DFT results

r2SCAN meta-GGA gives orthorhombic In2Pt8Pd (Immm) an EFG asymmetry parameter η at the Pd site of 0.22.
r²SCAN with HSE06 band edges predicts that a B dopant on a C site in 6H-SiC (Wyckoff 2b, x = 1/3, y = 2/3, z = 0.04, at the chemical potential limit most favourable to the defect) has a formation energy at the VBM for charge state -1 of 2.94 eV.
r2SCAN meta-GGA predicts that trigonal PdRhBa6 (P-31c) has a modulus of the palladium nuclear quadrupole coupling e²Qq/h of 5.03 MHz and a maximum palladium nuclear quadrupole resonance (NQR) frequency of 1.51 MHz.
r²SCAN with spin–orbit coupling gives Y4MnOS6 (P63mc) a magnetic anisotropy energy density of -0.048 MJ/m³ and a MCA energy of -0.070 meV per magnetic atom.
r²SCAN with HSE06 band edges predicts that a Bi-on-Lu antisite defect in orthorhombic BiLuO3 (Pnma) (in the growth environment that most promotes this defect) (remark: further charges may be stable) has a formation energy at the VBM for charge state +1 of -0.28 eV and a formation energy at the VBM for charge state 0 of 0.42 eV.
HSE06 hybrid DFT gives monoclinic UHg3Rb2Br6 (C2/m) a theoretical min. direct gap of 1.78 eV.
HSE06 with spin–orbit coupling gives free carriers (electrons) in half-Heusler PtTiGe (F-43m) a Seebeck coefficient (1e+18 cm⁻³ doping, 300 K) of -672 μV/K, a Seebeck coefficient (1e+19 cm⁻³ doping, 300 K) of -474 μV/K, a Seebeck coefficient (1e+20 cm⁻³ doping, 300 K) of -282 μV/K and a Seebeck coefficient (1e+21 cm⁻³ doping, 300 K) of -119 μV/K.
r²SCAN shifted to the HSE06 gap gives CeAcPa2O8 (I-4m2) a n(E ⊥ c) at 589 nm of 1.91 and a nc(589 nm) of 1.51.
r2SCAN meta-GGA predicts that La6PN4 (Cmcm) has a ρλ figure of merit along the worst transport axis of 232 ×10⁻¹⁶ Ω m².
r2SCAN meta-GGA predicts that trigonal PdHgTeO6 (P-31c) has a Vzz at the Hg nucleus of -6.79 ×10²¹ V/m², an EFG asymmetry parameter η at the Hg site of 0.00, a modulus of the mercury nuclear quadrupole coupling e²Qq/h of 63.5 MHz and a maximum mercury nuclear quadrupole resonance (NQR) frequency of 31.8 MHz.
r2SCAN meta-GGA predicts that monoclinic Al4Au2La3 (C2/m) has a Vzz at the Au nucleus of -8.31 ×10²¹ V/m², an EFG asymmetry parameter η at the Au site of 0.98, a modulus of the gold nuclear quadrupole coupling e²Qq/h of 110 MHz and a maximum gold nuclear quadrupole resonance (NQR) frequency of 63.1 MHz.
r2SCAN meta-GGA gives monoclinic NaCuSO4F (C2/c) an rms vibrational amplitude of S in the a direction at 298 K of 0.098 angstrom, an rms displacement of S along the b axis at 298 K of 0.082 angstrom, an rms displacement of S along c at 298 K of 0.090 angstrom, an rms vibrational amplitude of O in the a direction at 298 K of 0.120 angstrom, an rms displacement of O along the b axis at 298 K of 0.107 angstrom and an rms displacement of O along c at 298 K of 0.124 angstrom.